La3In3Sc2O12 in R3 by revTPSS (remark: doubtful: it includes the strain energy of another functional's geometry) → energy relative to the composition-weighted average of In3ScO6 and La3ScO6 in their R-3 forms 44.40 meV/atom